Q: What does Boltzmann equation in r²SCAN give for AlCrP₂O₂N₄ (space group No. 11) (temperature: 300, grain: 20) (remark: without scattering by spins)?
A: The mean κ_lat at T = 300 K obtained by solving the phonon Boltzmann equation with r2SCAN force constants is 62.51 W/mK, the lattice thermal conductivity along the least conductive direction at 300 K (BTE, r2SCAN) is 36.41 W/mK, the highest-to-lowest directional ratio of lattice thermal conductivity κ_l at 300 K obtained by solving the BTE with r2SCAN force constants is 2.47 and the isotropically averaged lattice contribution to the thermal conductivity for a crystallite size of 20 nm at 300 K (DFT, r2SCAN) is 13.0 W/mK.

Q: What does r²SCAN+rVV10 give for Zn₅In₁₈AlO₅N₁₉ (space group No. 6)?
A: The mass per unit volume is 6.63 g/cm³, the ΔE vs. competing phases is 40 meV atom⁻¹ and the cohesive energy per atom is 3.94 eV atom⁻¹.

Task: estimate the the Boltzmann equation for a metal (on r²SCAN's electron-phonon coupling, with PBEsol's spin-orbit correction) result for MgCu₂Sn (space group No. 194) (spin-orbit: if heavy).
Answer: resistivity due to electron-phonon scattering at 300 K 12.72 μΩ-cm, minimum over directions of the phonon-limited resistivity ρ at 300 K (r2SCAN, with SOC correction if any) 9.52 μΩ-cm, ρ_max/ρ_min over directions (r2SCAN, SOC-corrected where applicable) 1.61, r2SCAN electron mean free path at 300 K, including any spin-orbit correction 17.1 nm, Drude relaxation time at 300 K (r2SCAN, with any spin-orbit correction) 14.9 fs and r2SCAN resistivity of a square wire of width 8 nm at 300 K, including any spin-orbit correction 25.5 μΩ-cm

Q: What does phonons at Γ and the response to a field (r²SCAN) give for TlCuZrSe3 (space group Cmcm) (temperature: 900, bands: hse06, carriers: holes, doping: 19)?
A: The static relative permittivity supplied to AMSET is 59.4 and the effective polar optical phonon energy is 18 meV.